PET-OMAD-S (machine-learned potential) predicts that hcp platinum has a total energy with respect to the face-centered cubic phase of 58.69 meV/atom.

DFT (LDA) predicts that copper (Im3̄m, No. 229) (remark: doubtful: it includes the strain energy of another functional's geometry) has a total energy with respect to the face-centered cubic phase of 43.19 meV/atom.